Simulation summary

At the r²SCAN level, Pr2Sm3NpN6 in C2/m shows an E_f of -1.7 eV per atom.

At the r²SCAN level, Na2S2O5 in P21/c shows an E_f of -1.6 eV per atom. As measured, Na2S2O5 (P21/c) has a formation enthalpy of -1478 kJ/mol.

According to r²SCAN, Rb3Li2PdF9 in P-3m1 has an E_f of -2.6 eV per atom.

At the r²SCAN level, TiNbSn2Sb2 in P4mm shows an E_f of -0.2 eV per atom.

According to r2SCAN+rVV10, Rb3AgHg2Cl8 in P-3m1 has an E_f of -1.4 eV per atom.

At the r²SCAN level, BaCm2F8 in C2/m shows an E_f of -4.2 eV per atom.

At the r²SCAN level, LaZnGa4 in P6/mmm shows an E_f of -0.4 eV per atom.

At the r²SCAN level, La2(SeO3)3 in P-1 shows an E_f of -2.0 eV per atom. In the lab, La2(SeO3)3 (Pnma) shows a formation enthalpy of -2852.2 kJ/mol, or -2.1115 eV/atom (298 K).

At the r²SCAN level, Mg5Rh6P in Immm shows an E_f of -0.6 eV per atom.

According to r2SCAN+rVV10, SnGe2TeSe2 in Cmc2_1 has an E_f of -0.2 eV per atom.

According to r²SCAN, LaPtGa in P63/mmc has an E_f of -1.1 eV per atom.

At the r²SCAN level, Co2CrGe in P4/mmm shows an E_f of 0.0 eV per atom.

According to r2SCAN+U+rVV10, Fe2PdCl8 in C2/m has an E_f of -0.9 eV per atom.

According to r2SCAN+rVV10, K3H2At3 in P-1 has an E_f of -1.1 eV per atom.

According to r²SCAN, Ag2CuGeS4 in I-4 has an E_f of -0.3 eV per atom.

At the r²SCAN level, Zr3Rh in I-42m shows an E_f of -0.4 eV per atom.

At the r2SCAN+rVV10 level, Sr4Sb2O in P2_1/m shows an E_f of -1.7 eV per atom.

According to r²SCAN, K2LiCrH6 in P-3m1 has an E_f of -0.3 eV per atom.

According to r²SCAN, Sc3Ni3Al in Cmcm has an E_f of -0.5 eV per atom.

At the r²SCAN level, Y2Ni2Rh5Zn in P4/mbm shows an E_f of -0.5 eV per atom.

According to r2SCAN+U, CsCe2Br6 in P-31m has an E_f of -2.1 eV per atom.

At the r²SCAN level, Ca2PtGeSi2 in Fmmm shows an E_f of -0.8 eV per atom.

According to r²SCAN, CaCu2V2O8 in P2_1/c has an E_f of -2.2 eV per atom.

According to r²SCAN, YAuAl2 in Cmcm has an E_f of -0.7 eV per atom.

At the r2SCAN+rVV10 level, Cs2Pt3NpS6 in Fmmm shows an E_f of -1.2 eV per atom.

According to r²SCAN, VMoMn4 in C2 has an E_f of 0.1 eV per atom.

According to r2SCAN+rVV10, GaI2Cl in P-1 has an E_f of -0.8 eV per atom.

According to r²SCAN, Ni9PdAl2 in P4/mmm has an E_f of -0.3 eV per atom.

According to r2SCAN+U, Yb2CoOsO6 in P-1 has an E_f of -2.3 eV per atom.

According to r2SCAN+rVV10, C7H9ClN4O2 in P-1 has an E_f of -0.1 eV per atom.

According to r²SCAN, PdPtB in Pmn2_1 has an E_f of -0.3 eV per atom.

At the r²SCAN level, Ce3CuSnS7 in P6_3 shows an E_f of -1.7 eV per atom.